Formula  System  Method  Remark  O 1s binding energy shift in the initial-state approximation, relative to the O mean in the pristine film [eV]  Initial-state O 1s core-level shift (CLS) from the same atom's binding energy in the pristine structure [eV]
amorphous InGaZnO₄  O atom (bonded to 3 In and 1 Ga; 2.98 Å from the defect) at interstitial H (charge -1; as H on metal; nearest metals Zn at 1.6 Å, In at 2.1 Å, Zn at 2.8 Å, In at 3.0 Å and Ga at 3.3 Å)  r2SCAN  not checked against measurements; a learned potential made the glass; usually not the lowest form at this charge; without the cell's charged background, about 0.2 eV higher per unit of positive charge; with the core hole its sign may differ  -0.29  0.13